First-principles data

compound & system & theory & remark & result \\
\hline
gaseous Ir(Me-amd) & name: (N,N'-dimethylacetamidinato)iridium & G0W0@ωB97X-D3(BJ)//ωB97X-D3(BJ) & not checked against measurements & E$_B$ of occupied level 19 (numbered from the HOMO, degenerate levels grouped) 29.4 eV \\
gaseous MoCp2Br & name: bromobis(cyclopentadienyl)molybdenum & G0W0@ωB97X-D3(BJ)//ωB97X-D3(BJ) & not checked against measurements & E$_B$ of occupied level 19 (numbered from the HOMO, degenerate levels grouped) 22.0 eV; E$_B$ of occupied level 20 (numbered from the HOMO, degenerate levels grouped) 22.9 eV; E$_B$ of occupied level 21 (numbered from the HOMO, degenerate levels grouped) 22.9 eV; E$_B$ of occupied level 22 (numbered from the HOMO, degenerate levels grouped) 27.3 eV \\
gaseous NiMe2(tmeda) & name: dimethyl(tetramethylethylenediamine)nickel & G0W0@ωB97X-D3(BJ)//ωB97X-D3(BJ) & not checked against measurements & E$_B$ of occupied level 19 (numbered from the HOMO, degenerate levels grouped) 16.1 eV; E$_B$ of occupied level 20 (numbered from the HOMO, degenerate levels grouped) 16.6 eV; E$_B$ of occupied level 21 (numbered from the HOMO, degenerate levels grouped) 17.3 eV; E$_B$ of occupied level 22 (numbered from the HOMO, degenerate levels grouped) 19.6 eV; E$_B$ of occupied level 23 (numbered from the HOMO, degenerate levels grouped) 19.6 eV; E$_B$ of occupied level 24 (numbered from the HOMO, degenerate levels grouped) 20.2 eV \\
gaseous InMe(NiPr2) & name: (diisopropylamido)(methyl)indium & G0W0@ωB97X-D3(BJ)//ωB97X-D3(BJ) & not checked against measurements & E$_B$ of occupied level 19 (numbered from the HOMO, degenerate levels grouped) 19.1 eV; E$_B$ of occupied level 20 (numbered from the HOMO, degenerate levels grouped) 21.5 eV; E$_B$ of occupied level 21 (numbered from the HOMO, degenerate levels grouped) 22.1 eV; E$_B$ of occupied level 22 (numbered from the HOMO, degenerate levels grouped) 22.5 eV; E$_B$ of occupied level 23 (numbered from the HOMO, degenerate levels grouped) 23.7 eV; E$_B$ of occupied level 24 (numbered from the HOMO, degenerate levels grouped) 23.8 eV \\
gaseous Mo(MeCp)(CO)2(NO) & name: dicarbonyl(methylcyclopentadienyl)(nitrosyl)molybdenum & G0W0@ωB97X-D3(BJ)//ωB97X-D3(BJ) & not checked against measurements & E$_B$ of occupied level 19 (numbered from the HOMO, degenerate levels grouped) 22.0 eV; E$_B$ of occupied level 20 (numbered from the HOMO, degenerate levels grouped) 23.0 eV; E$_B$ of occupied level 21 (numbered from the HOMO, degenerate levels grouped) 24.4 eV; E$_B$ of occupied level 22 (numbered from the HOMO, degenerate levels grouped) 27.5 eV; E$_B$ of occupied level 23 (numbered from the HOMO, degenerate levels grouped) 34.1 eV; E$_B$ of occupied level 24 (numbered from the HOMO, degenerate levels grouped) 35.0 eV \\
gaseous MoCl4(thf)2 & name: tetrachlorobis(tetrahydrofuran)molybdenum & G0W0@ωB97X-D3(BJ)//ωB97X-D3(BJ) & not checked against measurements & E$_B$ of occupied level 19 (numbered from the HOMO, degenerate levels grouped) 13.0 eV; E$_B$ of occupied level 20 (numbered from the HOMO, degenerate levels grouped) 13.1 eV; E$_B$ of occupied level 21 (numbered from the HOMO, degenerate levels grouped) 13.4 eV; E$_B$ of occupied level 22 (numbered from the HOMO, degenerate levels grouped) 13.5 eV; E$_B$ of occupied level 23 (numbered from the HOMO, degenerate levels grouped) 13.9 eV; E$_B$ of occupied level 24 (numbered from the HOMO, degenerate levels grouped) 14.6 eV \\